When orthorhombic SnCdSrSe4 in Ama2, No. 40 is calculated with r2SCAN+rVV10, the total magnetic moment per atom is 0.00 μ_B/atom.
When orthorhombic Mg3Cs2Te4 in Ibam, No. 72 is calculated with r²SCAN, the total magnetic moment per atom is 0.00 μ_B/atom.
When trigonal Zn2Pd2Sr3P4 in P-3m1, No. 164 is calculated with r²SCAN, the total magnetic moment per atom is 0.00 μ_B/atom.
When Al3AsSe3 in Cm is calculated with r²SCAN, the total magnetic moment per atom is 0.00 μ_B/atom.
When BaPd2Ge in Pmmn is calculated with r2SCAN+rVV10, the total magnetic moment per atom is 0.00 μ_B/atom.
When triclinic Na4Fe(P3O9)2·2H2O in P-1, No. 2 is calculated with r2SCAN+U (remark: the magnetic order is undecided), the total magnetic moment per atom is 0.11 μ_B/atom.
When PrRh2H7 in Cmmm is calculated with r²SCAN (remark: 4f moments left out), the total magnetic moment per atom is 0.00 μ_B/atom.
When hexagonal PdV2N in P63/mmc, No. 194 is calculated with r²SCAN, the total magnetic moment per atom is 0.00 μ_B/atom.